- pristine molybdenum (110) substrate, surface Mo atom (bonded to 10 Mo, and to C of the adsorbate; 0.1 Å above the adsorbate-free surface's top heavy atom) beside intact adsorbed HCHO, coverage 0.89 per nm²: r2SCAN+rVV10 min. Mo-Mo bond distance 2.68 angstrom, longest Mo–Mo bond 3.16 angstrom, Mo–C bond length to the adsorbate 2.45 angstrom